Simulation summary

Cu3Al2InO6 (#12) | GGA-PBEsol | average distance d_avg from Al to the 6 nearest atoms 1.930 Å | average distance d_avg from In to the 6 nearest atoms 2.158 Å